{"compound": "bare W(110)", "system": "reaction Mo(cht)(CO)3 → C10H7MoO3* + H* (by C-H scission; Mo(cht)(CO)3 = tricarbonyl(cycloheptatriene)molybdenum) at a full inhibitor layer of trimethoxy(propyl)silane (bound by Si(nPr)(OMe)3 → SiC5H13O2* + CH2O* + ½ H2; 2.0 per nm²), 1.48 nm² cell", "method": "optB88-vdW//r2SCAN+rVV10", "remark": "not checked against measurements; an unconfirmed saddle; the inhibitors move aside, over an unknown barrier", "transition-state energy (relative to the separated reactants) [eV]": 1.27, "activation barrier (from the adsorbed state) [eV]": 2.34, "shift of the transition-state energy by the inhibitor (inhibited less uninhibited surface, each at its best site) [eV]": 5.98}
{"compound": "nickel monoaluminide", "space_group": "Pm-3m, no. 221", "system": "ledge along [011] on the (100) surface terminated by the Al layer, vicinal (5 -1 1), 10.1 Å terraces, step height one layer, no reconstruction, lowest-energy PBEsol edge termination at mid-range μ, minimum edge CN = 7 on Al, Al deficit of 1 per period vs. bulk plus terraces", "method": "r2SCAN+rVV10 on rescaled PBEsol geometries", "remark": "this method missed its lab check", "step formation energy per period (chemical potentials midway between the pure elements' limits) [meV]": 453, "step formation energy per length (chemical potentials midway between the pure elements' limits) [meV/Å]": 112.2, "step formation energy per period (Ni-rich, at pure Ni's chemical potential) [meV]": -236, "step formation energy per period (Al-rich, at pure Al's chemical potential) [meV]": 1142}
{"compound": "the reaction HCOO* → CO2* + H* on Mo(111)", "method": "harmonic transition-state theory on r2SCAN+rVV10//rev-vdW-DF2", "remark": "the same calculation in rev-vdW-DF2 missed its lab check on barriers; the path may rise further; only an estimate, as no saddle converged", "log10 of the forward rate constant in s⁻¹ (200 °C)": 7.8, "log10 of the forward rate constant in s⁻¹ (300 °C)": 8.6, "log10 of the forward rate constant in s⁻¹ (400 °C)": 9.1, "log10 of the backward rate constant in s⁻¹ (300 °C, per site at unit coverages)": 4.2}
{"compound": "gas-phase reaction Zn(nBu)Cl → ZnHCl + C4H8", "system": "C4H8: 1-butene", "method": "ωB97M-V//PBE0-D3(BJ)", "remark": "not checked against measurements", "reaction enthalpy at 298 K [kJ/mol]": 97.9, "Gibbs energy of reaction at 298 K and 1 bar [kJ/mol]": 55, "Gibbs energy of reaction at 500 K and 1 bar [kJ/mol]": 23, "Gibbs energy of reaction at 700 K and 1 bar [kJ/mol]": -8}
{"compound": "rhodium aluminide", "space_group": "Pm-3m, no. 221", "system": "H bound to the Rh vacancy, H coordinated by 1 Rh and 4 Al", "method": "DFT (r2SCAN)", "remark": "rough, from a coarse k-mesh", "relaxation volume [Å³]": -1.9}
{"compound": "the reaction TaF5* + H* → TaF4* + HF* on Al-terminated Al3Ta(110)", "method": "RPBE//rev-vdW-DF2", "remark": "this method puts whole depositions too far uphill", "reaction energy (each species adsorbed separately) [eV]": 0.87}
{"compound": "crystalline LaCl3", "space_group": "P63/m", "system": "etch reaction LaCl3(s) + 2 iPrOH(g) → LaCl(OiPr)2(g) + 2 HCl(g)", "method": "r2SCAN+rVV10", "overall reaction energy per atom removed [eV]": 4.51}
{"compound": "a-InGaZnO (In:Ga:Zn = 1:1:2)", "system": "Zn atom (bonded to 5 O; 3.86 Å from the defect) at an O vacancy holding one H (charge -1; as H on metal; the missing O was bonded to 1 In, 1 Ga and 2 Zn; nearest metals Zn at 2.0 Å, Ga at 2.0 Å, In at 2.1 Å, Zn at 2.3 Å and Zn at 3.4 Å)", "method": "DFT (r2SCAN)", "remark": "not checked against measurements; a learned potential made the glass; it may ionize in a larger cell; metals trap two of the electrons, and in HSE06 such forms are almost never as stable as charge +1; without the cell's charged background, about 0.2 eV higher per unit of positive charge; with the core hole its sign may differ", "initial-state Zn 1s binding-energy shift (relative to its element's mean in the defect-free film) [eV]": -0.15, "initial-state Zn 1s binding-energy shift (relative to the same atom without the defect) [eV]": 0.05}
{"compound": "ruthenium", "space_group": "P63/mmc, no. 194", "system": "suspended (10-10)-oriented film, 0.47 nm in thickness,, 4 atomic planes, top and bottom Ru-terminated and truncated 0.78 Å above the next plane, [1-210] transport at 300 K", "method": "PBEsol on rescaled r2SCAN geometries", "remark": "not checked against measurements", "ballistic conductance per width (Fermi level shifted by -0.2 eV) [G₀/nm]": 9.79, "ballistic conductance per width (Fermi level shifted by -0.1 eV) [G₀/nm]": 9.27, "ballistic conductance per width (Fermi level shifted by +0.1 eV) [G₀/nm]": 9.07, "ballistic conductance per width (Fermi level shifted by +0.2 eV) [G₀/nm]": 7.79}
{"compound": "(010) surface of fluorinated β-Ga2O3, 11.6 F atoms/nm²", "system": "ligand transfer F* + Si(CH3)4 → CH3* + SiF(CH3)3, which hands CH3 to a top Ga atom (originally bonded to 3 F and 2 O), 1.37 nm^2 surface supercell", "method": "r2SCAN+rVV10", "remark": "not checked against measurements; the product has a lower form; the surface is metastable, as it has a lower form", "reaction energy (from the separated reactants to the separated products) [eV]": 0.04, "desorption energy of the gaseous product [eV]": 1.55}
{"compound": "one Li atom on free-standing pristine graphene, at 6% biaxial tension", "system": "where it lands", "method": "r2SCAN+rVV10", "remark": "this method missed its lab check", "distance from the sheet's mid-plane [Å]": 1.70}
{"compound": "low-density amorphous structure of InGaZnO4 at 4.75 grams per cubic centimetre", "system": "In atom (bonded to 6 O; to 5 O without the defect; 3.86 Å from the defect) at an O vacancy (charge 0; the missing O was bonded to 1 In and 3 Zn; nearest metals Zn at 1.6 Å, In at 1.6 Å, Zn at 2.3 Å, Zn at 3.0 Å and Zn at 3.1 Å)", "method": "DFT (r2SCAN)", "remark": "such values missed their lab check, which had only other elements; a learned potential made the glass; includes a lasting rearrangement of the glass", "quadrupole coupling C_Q of ¹¹⁵In [MHz]": 287, "field-gradient asymmetry η": 0.50}
{"compound": "zircon-type hafnium silicate", "system": "Hf-site Sb, charge -1, atom: Si with 4 O at 1.61 to 1.63 Å, 3.0 Å from the defect", "method": "HSE06 ΔSCF on r2SCAN geometries", "remark": "such values missed their lab check; the frozen core may make Si's shifts 10 to 20% too large", "core-level Si 2p binding-energy shift (relative to the perfect crystal) [eV]": -0.51}
{"compound": "HfZrO4", "space_group": "P21", "system": "interstitial B, an ordered alloy, with the pure elements as reservoirs", "method": "rev-vdW-DF2 with HSE06 band edges", "remark": "a lower state may be missing; not checked against measurements", "formation energy with Fermi level in mid gap [eV]": 0.72, "most stable charge with Fermi level in mid gap [e]": 3}
{"compound": "the gas-phase dissociative electron attachment e⁻ + BH2I → BH2⁻ + I", "method": "r2SCAN-D4//ωB97X-D3(BJ)", "remark": "not checked against measurements; a ground state's spin is unsure", "thermochemical threshold energy at 0 K [eV]": 3.15}
{"compound": "the reaction NbI5* + SiI3* → NbI4* + SiI4* on Si-terminated NbSi2(10-12)", "method": "harmonic transition-state theory on optB88-vdW//rev-vdW-DF2", "remark": "the same calculation in rev-vdW-DF2 missed its lab check on barriers; the surface itself rearranges; close to its periodic image, so may depend on the cell's size; further bonds break past the saddle", "log10 of the backward rate constant in s⁻¹ (300 °C, per site at unit coverages)": 10.0}
{"compound": "Si–O bond scission in aqueous Si(OSiH3)F2-OSiH3, a molecular model of SiO2, by H2O with the aid of H3PO4", "system": "plus 3 explicit H2O, etchant conc. 1 M, proceeding associatively", "method": "ωB97M-V/SMD//B3LYP-D4", "remark": "this method missed its lab check", "gas-phase electronic part of the Gibbs energy barrier at 25 °C [kJ/mol]": -18.8, "continuum solvation part of the Gibbs energy barrier at 25 °C [kJ/mol]": 6.4, "zero-point part of the Gibbs energy barrier at 25 °C [kJ/mol]": 6.2, "thermal enthalpy part of the Gibbs energy barrier at 25 °C [kJ/mol]": -3.4, "entropic (-TΔS) part of the Gibbs energy barrier at 25 °C [kJ/mol]": 66.6}
{"compound": "the coincidence interface of Si-terminated CoSi2(111) with Ru(0001)", "system": "matched at 7:13 surface cells, rotated by 5.2°, Ru strained by 2% and 2%", "method": "DFT (r2SCAN)", "remark": "an idealized interface", "shortest Co-Ru distance across the interface [Å]": 2.70, "shortest Si-Ru distance across the interface [Å]": 2.28}
{"compound": "CH adsorbed on Ni-terminated δ-Ni2Si(100) (axes b < a < c)", "method": "rev-vdW-DF2", "shortest bond from adsorbate C to surface Si [Å]": 1.89, "shortest bond from adsorbate C to surface Ni [Å]": 1.95, "C-H bond length within the adsorbate [Å]": 1.10}
{"compound": "SiH2Cl2/Si(111):CH3, with each top-layer Si bonded to a single CH3", "system": "molecular adsorption, coverage 0.87 nm⁻²", "method": "r2SCAN+rVV10", "deformation energy of the surface [eV]": 0.00, "deformation energy of the adsorbate [eV]": 0.00, "interaction energy of the deformed adsorbate and surface [eV]": -0.27, "nonlocal dispersion term of the adsorption energy [eV]": -0.18, "zero-point energy change on adsorption [eV]": 0.01, "highest harmonic wavenumber of the adsorbate [cm-1]": 2278}
{"compound": "Si2Cl6 on Ir(111) precovered with 0.25 ML O in fcc sites, (2×2) cell", "system": "molecular adsorption, coverage 0.98 nm⁻²", "method": "r2SCAN+rVV10", "remark": "not checked against measurements; at best metastable, as a reacted form is lower in r2SCAN+rVV10", "adsorption energy (negative if bound) [eV]": -0.99}
{"compound": "freestanding HfO2 membrane with (010) faces and 6 cation layers, derived from the monoclinic P21/c polymorph", "system": "adsorbate density 1 HF/26 Å² on each face", "method": "r2SCAN on r2SCAN+rVV10 geometries", "remark": "not checked against measurements; sensitive to the arrangement of H", "magnitude of the difference between its faces' vacuum levels [eV]": 0.00}
{"compound": "nickel monosilicide", "space_group": "Pnma, no. 62", "system": "free-standing [001] NW (diameter 1.26 nm), 58 atoms per unit cell, composition Ni29Si29", "method": "DFT (r2SCAN)", "remark": "partly reconstructed from the ideal cut", "mean change in bond length on relaxing from the ideal cut [%]": -0.3, "largest distance between nuclei across the wire [Å]": 11.8}
{"compound": "cobalt", "space_group": "P63/mmc, no. 194", "system": "H atoms randomly occupying interstitial sites, 12.0 for every 100 sites of the host lattice, starting from ferromagnetic order, stationary atoms, mean over transport directions", "method": "PBEsol + Kubo-Greenwood", "remark": "not checked against measurements; the extrapolation to zero broadening is over 20% unsure; functionals differ widely on it", "residual resistivity of one spin channel alone (spin parallel to the starting moments) [μΩ cm]": 22, "residual resistivity of one spin channel alone (spin antiparallel to the starting moments) [μΩ cm]": 17}
{"compound": "beta-silicon nitride", "space_group": "P63/m, no. 176", "system": "Ti interstitial defect, μ_tot(q = 0) = 2 μB, μ_tot(q = -1) = 1 μB, q = 0 in a metastable atomic configuration", "method": "DFT (r2SCAN)", "remark": "one charge is never the lowest (negative U); such barriers missed their lab check, and real ones can be far lower", "classical capture barrier from the configuration-coordinate curves (electron capture at charge 0) [eV]": 1.12, "Marcus capture barrier (electron capture at charge 0) [eV]": 0.34, "Marcus capture barrier (hole capture at charge -1) [eV]": 1.22}
{"compound": "gas-phase dissociative electron attachment e⁻ + GeMe3(CF3) → GeMe3 + CF3⁻", "method": "ωB97M-V//ωB97X-D3(BJ)", "remark": "not checked against measurements", "thermochemical threshold energy at 0 K [eV]": 1.77}
{"compound": "the Al-terminated θ-CuAl2(110) / 11.5 Cl atoms per nm² / Al2-terminated θ-CuAl2(110) junction", "system": "listed from the bottom up, close-packed rows parallel", "method": "DFT (r2SCAN)", "remark": "an idealized interface; a lower structure may exist", "shortest Cl-Al distance [Å]": 2.12, "shortest Cl-Cu distance [Å]": 3.57}
{"compound": "gas-phase reaction Ir(MeCp)(cod) → Ir(MeCp) + cod", "system": "cod: 1,5-cyclooctadiene", "method": "PBE0-D3(BJ)", "remark": "not checked against measurements", "reaction enthalpy at 298 K [kJ/mol]": 502.6, "reaction entropy at 298 K and 1 bar [J/(mol K)]": 230}
{"compound": "a-InGaZnO (In:Ga:Zn = 4:1:1)", "system": "O atom (bonded to 3 In and 1 Zn; to 2 In and 1 Zn without the defect; 3.71 Å from the defect) at an O vacancy holding one H (charge -1; as H on metal; the missing O was bonded to 2 In, 1 Ga and 1 Zn; nearest metals Zn at 1.8 Å, In at 1.8 Å, Zn at 2.5 Å, In at 2.7 Å and In at 3.5 Å)", "method": "DFT (r2SCAN)", "remark": "such values missed their lab check; a learned potential made the glass; it may ionize in a larger cell; metals trap two of the electrons, and in HSE06 such forms are almost never as stable as charge +1", "quadrupole coupling C_Q of ¹⁷O [MHz]": -3.13, "field-gradient asymmetry η": 0.49}
{"compound": "a-InGaZnO (In:Ga:Zn = 2:1:2)", "system": "28 In atoms, pristine, quenched model 2", "method": "DFT (r2SCAN)", "remark": "not checked against measurements; a learned potential made the glass", "mean initial-state In 1s binding-energy shift (of the 9 bonded to 5 O, relative to the mean of all) [eV]": 0.11, "mean initial-state In 1s binding-energy shift (of the 17 bonded to 6 O, relative to the mean of all) [eV]": -0.06}
{"compound": "antipolar Pbca-Hf0.5Zr0.5O2 with 6.25% of the host cations replaced by gadolinium and 1.56% of the oxygen sites left vacant to compensate", "system": "zero stress, one Hf15Zr15Gd2O63 special quasirandom structure (SQS)", "method": "r2SCAN+rVV10", "effective coordination number of O": 3.4, "mean bond length of O [Å]": 2.143}
{"compound": "gas-phase dissociative ionization e⁻ + MoCl5(NHMe) → MoCl4(NHMe)⁺ + Cl + 2 e⁻", "method": "r2SCAN-D4//ωB97X-D3(BJ)", "remark": "not checked against measurements", "thermochemical threshold energy at 0 K [eV]": 10.07}